DFT (r2SCAN) predicts that monoclinic Sc₂In₂Al₃N₇ (Cm, monoclinic) (ε_[010] = -1.6%, uniaxial) has a unit cell dimension a of 9.820 Å, a cell length b of 4.367 Å, a unit cell dimension c of 6.937 Å, a ρ of 5.629 g/cc, a mean nearest-neighbour distance of 2.074 Å and a shortest center-to-vertex distance in the Sc coordination polyhedron of 2.158 Å.